Simulation summary

We ran HSE12s on a neutral oxygen-site vacancy (V_O) in rhombohedral Hf6O (space group R-3) (cell size N_atoms = 28) and found that its electronic DOS in a window of about ±0.4 eV centered on the Fermi energy is 0.434 states/eV per atom.
We ran r2SCAN+SOC on orthorhombic Ti2TaSi6 (space group C222) and found that its electronic DOS in a window of about ±0.4 eV centered on the Fermi energy is 0.293 states/eV per atom.
When SrPdPO5 (space group C2/c) is calculated with r²SCAN, the electronic DOS in a window of about ±0.4 eV centered on the Fermi energy is 0.448 states/eV per atom.
We ran rev-vdW-DF2 on hexagonal ordered YTe0.5Se0.5 (space group P63/mmc) and found that its electronic DOS in a window of about ±0.4 eV centered on the Fermi energy is 0.367 states/eV per atom.
When a hafnium substitutional on titanium (Hf_Ti) in tetragonal Ti2SiAs3 (space group P-4m2) (1/8 substitution) is calculated with r²SCAN, the electronic DOS in a window of about ±0.4 eV centered on the Fermi energy is 0.311 states/eV per atom.
When tetragonal SrCaIr2Si2 (space group P4mm) is calculated with vdW-DF-cx, the electronic DOS in a window of about ±0.4 eV centered on the Fermi energy is 0.472 states/eV per atom.
We ran HSE on a palladium substitutional on tantalum (Pd_Ta) in D022 tantalum trialuminide (space group I4/mmm) (1/9 substitution) and found that its electronic DOS in a window of about ±0.4 eV centered on the Fermi energy is 0.146 states/eV per atom.
When B substituting for C (site 2 of 2) in Ti8C3N4 (space group C2/m) (1 in 6) is calculated with GGA-PBEsol, the electronic DOS in a window of about ±0.4 eV centered on the Fermi energy is 0.329 states/eV per atom.
We ran r2SCAN+rVV10 on Co substituting for Rh in ScRh2NiB (space group P4/mmm) (1 in 12) and found that its electronic DOS in a window of about ±0.4 eV centered on the Fermi energy is 0.175 states/eV per atom.
We ran LDA on a zinc substitutional on tin (Zn_Sn) (site 4 of 4) in hexagonal Au2InSn3 (space group P-6m2) (1/18 substitution) (remark: doubtful) and found that its electronic DOS in a window of about ±0.4 eV centered on the Fermi energy is 0.457 states/eV per atom.
When a neutral nickel-on-gallium antisite defect (Ni_Ga) (site 2 of 2) in tetragonal Ir4NiCuGa2 (space group P4/mmm) (cell size N_atoms = 32) is calculated with r²SCAN, the electronic DOS in a window of about ±0.4 eV centered on the Fermi energy is 0.658 states/eV per atom, the spin polarization around the Fermi energy is -19.91 %, the total magnetic moment per cell is 10.96 Bohr magnetons and the maximum site-projected spin moment is 1.143 Bohr magnetons.
We ran r²SCAN on a hydrogen substitutional on oxygen (H_O) (site 2 of 2) in monoclinic Ag3Cd2BiO6 (space group C2/m) (1/18 substitution) (remark: doubtful: the average over energy may be far from the value at the Fermi level itself, and can even change the other way) and found that its electronic DOS in a window of about ±0.4 eV centered on the Fermi energy is 0.092 states/eV per atom.
When a neutral Mg vacancy in MgLaSn (space group P63/mmc) (36-atom cell) is calculated with HISS, the electronic DOS in a window of about ±0.4 eV centered on the Fermi energy is 0.407 states/eV per atom.
When an antimony substitutional on phosphorus (Sb_P) in monoclinic WPO5 (space group C2/c) (1/4 substitution) is calculated with OFR2, the electronic DOS in a window of about ±0.4 eV centered on the Fermi energy is 0.288 states/eV per atom.
We ran BEEF-vdW on Ge substituting for Sn in Ba2Au7Sn (space group P-4m2) (1 in 4) (remark: doubtful: it relaxed to a cell whose proportions differ from the given one's by over 8%) and found that its electronic DOS in a window of about ±0.4 eV centered on the Fermi energy is 0.359 states/eV per atom.
We ran r2SCAN+SOC on an arsenic substitutional on phosphorus (As_P) in trigonal La3Rh9P2 (space group P-3m1) (1/4 substitution) and found that its electronic DOS in a window of about ±0.4 eV centered on the Fermi energy is 0.609 states/eV per atom.